Rb₂HfFBr₅ [I4mm] | r²SCAN+D3(BJ) | volume: 32 Å³ per atom
SrGeSn₂O₆ [Imm2] | GGA-PBEsol | long-wavelength refractive index (mean over directions): 2.278
BaInAlTe4 [P4/nbm] | GGA-PBEsol | volume: 36 Å³ per atom
BaSr₂Ga₄O₉ [R32], in the unit cell of BaSr₂In₄O₉ | r²SCAN (remark: doubtful) | calculated smallest direct gap: 1.176 eV
In₂AlAs₂Sb [I4̄m2], at 3 gigapascals | PET-MAD-S 1.6 (machine-learned potential) | mean lattice thermal conductivity at 300 K: 9.974 W/(m K) | lattice thermal conductivity across the c axis at 300 K: 11.46 W/(m K) | mean lattice thermal conductivity at 300 K with a single isotope of each element: 10.00 W/(m K)
VCr₃ [Fm3̄m] | GGA-PBEsol | volume: 12 Å³ per atom
Cd₂Zn₃S₃Se₂ [Imm2] | HSE | calculated band gap: 2.2 eV
strontium stannate [Cmcm] | HSE | formation energy: -2.2 eV per atom
RbKAu₄P₂ [I4̄] | GW (G0W0@r²SCAN) | calculated smallest direct gap: 0.954 eV
Ga3AlPAs3 [Pmm2] | PET-OMAD-S (machine-learned potential) | mean lattice thermal conductivity at 300 K: 21.63 W/(m K) | mean lattice thermal conductivity at 300 K with a single isotope of each element: 21.90 W/(m K)
BaGeO3 [R-3], +1% biaxial strain in the (11-20) plane, other dimensions held | r²SCAN | static dielectric constant: 15
CuGaBr4 [C2] | r²SCAN | static dielectric constant: 5
Pb₄GeS₄Se [R3m], in the unit cell of Pb₄SnS₄Se | GGA-PBEsol | lowest optical phonon at the zone centre (negative if imaginary): -51.06 cm⁻¹
LaAgBi₂ [P4/nmm] | r²SCAN+SOC | volume: 29 Å³ per atom
KYO₂ [P6₃/mmc] | HISS+SOC | calculated band gap: 6.5 eV
KPt₂P₂ [I4/mmm] | PET-MAD-S 1.6 (machine-learned potential) | shear modulus (Hill average): 15.08 GPa | Young's modulus (Hill average): 39.73 GPa | elastic constant C11: 105.9 GPa | elastic constant C12: 8.19 GPa | elastic constant C13: 18.72 GPa | elastic constant C33: 43.62 GPa